the gas-phase reaction MoO(OMe)4 → MoO(OMe)3 + OMe was studied in PBE0-D3(BJ) (remark: not checked against measurements), where its bond dissociation energy at 298 K (as an enthalpy) equals 258.8 kJ/mol and its ΔrS(298 K, 1 bar) equals 207 J/(mol K).
the gas-phase reaction CuCp(vtms) → CuCp + SiMe3(vinyl) (vtms: vinyltrimethylsilane) was studied in PBE0-D3(BJ) (remark: this method missed its lab check), where its bond dissociation energy at 298 K (as an enthalpy) equals 193.7 kJ/mol and its ΔrS(298 K, 1 bar) equals 171 J/(mol K).
the gas-phase reaction BMe2(OtBu) → BMe2 + OtBu was studied in r2SCAN-D4//PBE0-D3(BJ) (remark: not checked against measurements), where its bond dissociation energy at 298 K (as an enthalpy) equals 525.8 kJ/mol.
the gas-phase reaction BiEt2 → BiEt + Et was studied in ωB97M-V//PBE0-D3(BJ) (remark: not checked against measurements), where its bond dissociation energy at 298 K (as an enthalpy) equals 155.0 kJ/mol, its reaction free energy at 298 K and 1 bar equals 101 kJ/mol, its reaction free energy at 500 K and 1 bar equals 63 kJ/mol and its reaction free energy at 700 K and 1 bar equals 25 kJ/mol.
the gas-phase reaction BH2Et → BH2 + Et was studied in ωB97M-V//PBE0-D3(BJ) (remark: not checked against measurements), where its bond dissociation energy at 298 K (as an enthalpy) equals 433.9 kJ/mol, its reaction free energy at 298 K and 1 bar equals 384 kJ/mol, its reaction free energy at 500 K and 1 bar equals 349 kJ/mol and its reaction free energy at 700 K and 1 bar equals 315 kJ/mol.
Within ωB97M(2)//PBE0-D3(BJ), the gas-phase reaction Hf(MeCp)(OMe)3 → Hf(MeCp)(OMe)2 + OMe (remark: not checked against measurements) is found to have a bond dissociation energy at 298 K (as an enthalpy) of 467.6 kJ/mol.
Within CCSD(T)//PBE0-D3(BJ), the gas-phase reaction AlH2(SiH3) → AlH2 + SiH3 (remark: not checked against measurements) is found to have a bond dissociation energy at 298 K (as an enthalpy) of 290.7 kJ/mol.
Within ωB97M(2)//PBE0-D3(BJ), the gas-phase reaction Si(SiH3)F3 → SiF3 + SiH3 is found to have a bond dissociation energy at 298 K (as an enthalpy) of 345.6 kJ/mol.